ZrHfLa<sub>2</sub>O<sub>7</sub> (Cm, no. 8) was studied in GGA-PBEsol, where its one-third of the trace of the high-frequency dielectric tensor equals 3.824 and its long-wavelength index of refraction (isotropic average) equals 1.956.
K<sub>2</sub>CsPO<sub>4</sub> (I-42m, no. 121) (at 5 GPa) was studied in DD-RSH-CAM, where its calculated energy band gap equals 8.78 eV.
Rh<sub>2</sub>W (Cmcm, no. 63) was studied in r²SCAN, where its formation enthalpy equals -0.25 eV per atom.
ordered Mg<sub>0.5</sub>Zn<sub>0.5</sub>In<sub>2</sub>O<sub>4</sub> (R3m, no. 160) was studied in r²SCAN, where its effective mass of electrons equals 0.23 m_0.